Computed values

Fe$_{3}$Ir [No. 59]; r²SCAN; states at the Fermi level: 0.69 per eV per atom
NaSrI3 [P-6]; r2SCAN+rVV10; mean Bader charge (Na): 0.87 e; mean Bader charge (Sr): 1.54 e; mean Bader charge (I): -0.80 e